DFT results

When a (111)-oriented cubic B1 Ir6 Sc2 surface (No. 225) (9.2 Å slab) is calculated with PET-OMAD-S (machine-learned potential), the E_surf is 2.38 J m-2.

When a (010)-oriented monoclinic Cs2 Ge3 Te5 surface (No. 12) (6.5 Å slab) is calculated with r²SCAN+rVV10, the E_surf is 0.30 J m-2.

When a (110)-oriented cubic Al1 Cu1 Ir1 Ni1 surface (No. 216) (6.2 Å slab) is calculated with BEEF-vdW (remark: doubtful: it includes the strain energy of another functional's geometry), the E_surf is 1.91 J m-2.

When a (110)-oriented tetragonal Au3 Ga1 Mg4 surface (No. 123) (11.6 Å slab) is calculated with r²SCAN+SOC (remark: doubtful: it includes the strain energy of another functional's geometry), the E_surf is 0.85 J m-2.